DFT results

| compound | symmetry | system | expt. | method | remark | result |
|---|---|---|---|---|---|---|
| ZrNiCuSi<sub>2</sub> | #119 | - | - | DFT-HSE06 | - | elastic stiffness c33 285.2 GPa; elastic stiffness c44 111.8 GPa; Poisson's ratio from the Hill-averaged bulk and shear moduli 0.264; polycrystalline P-wave velocity 6.772 km/s; aggregate shear-wave velocity V<sub>S</sub> 3.836 km/s; Debye temperature Θ<sub>D</sub> from the average sound velocity 528.7 K |
| α-Sr2VO4 | I4/mmm | -1.5% biaxial strain in the (100) plane | - | PBEsol+SOC | - | density of states within about 0.2 eV of the Fermi energy 0.335 states/eV per atom; max. atomic spin moment m<sub>s</sub> 0.755 μB; highest atom-resolved orbital moment m<sub>L</sub> in absolute value 0.023 μB |
| TiFe<sub>4</sub>Ir | #216 | uudd state | - | r2SCAN+SOC | - | magnetic moment per atom 0.0 μB/atom |
| Ag<sub>2</sub>CdSiTe<sub>4</sub> | #40 | - | - | DFT-PBEsol | doubtful: it relaxed to a cell whose proportions differ from the given one's by over 8% | density of states within about 0.4 eV of the Fermi energy 0.352 states/eV per atom; energy relative to the ordered I-42m structure 85.10 meV per atom |
| Cu | Fm-3m | - | a = 3.61 Å (fcc, 298 K), density = 8.94 g/cm³ (ccp, 293 K) | DFT-PBEsol | - | a-axis length 3.576 Å; density ρ 9.229 g/cc; mean NN distance 2.529 Å |
| CuCAsS | #160 | - | - | DFT-PBEsol | - | wavenumber of the lowest-lying optical phonon at the Brillouin zone centre (negative if imaginary) -66.44 1/cm |
| Zn2VSe4 | I-4 | +2.4% biaxial strain in the (001) plane | - | DFT-HSE06 | - | max. atomic spin moment m<sub>s</sub> 1.210 μB |
| Mn<sub>3</sub>Pt<sub>2</sub>PdNi<sub>6</sub> | #25 | - | - | DFT-PBEsol | - | density of states within about 0.4 eV of the Fermi energy 1.088 states/eV per atom; DOS spin polarization near E<sub>F</sub> 15.03 %; max. atomic spin moment m<sub>s</sub> 3.475 μB |
| C<sub>2</sub>N<sub>2</sub>O<sub>6</sub>S<sub>2</sub> | #15 | at p = 4.5 GPa | - | rVV10 | doubtful: the cell isn't fully relaxed | wavenumber of the lowest-lying optical phonon at the Brillouin zone centre (negative if imaginary) 74.91 1/cm |
| CaZn<sub>2</sub>O<sub>3</sub> | #71 | using the SrZn<sub>2</sub>O<sub>3</sub> cell parameters | - | DFT-r2SCAN | - | bulk modulus B 104 GPa |
| WO<sub>2</sub> | #15 | - | WO2 (P21/c): formation enthalpy = -570 kJ/mol (298 K) | rMS-RPBEl | doubtful: it includes the strain energy of another functional's geometry | E<sub>f</sub> -1.5 eV/atom |
| L12 TiCo<sub>3</sub> | - | uniaxial [111] strain of +0.8% | - | DFT-PBEsol | - | calculated VBM–CBM gap 0.0 eV |